Calculated properties

| Compound | Symmetry | System | Theory | Result |
|---|---|---|---|---|
| SrCo2Ga5 | Immm | (100) surface, 7.9 Å film | HSE06 | theoretical bandgap 0.0 eV |
| LaYCu2O4 | P-3m1, no. 164 | (11-20) surface, film thickness 5.5 Å | HISS+SOC | electron affinity 1.3 eV |